DFT results

r²SCAN+SOC gives a (100)-oriented surface of V-Ga compound V₅Ga₃ (No. 119) (d_slab = 5.5 Å) (remark: doubtful: it includes the strain energy of another functional's geometry) a specific surface energy of 2.4 J/m^2.

MACE-MPA-0 (machine-learned potential) predicts that HgSiO₃ (No. 167) has an E_f of -1.5 eV atom⁻¹.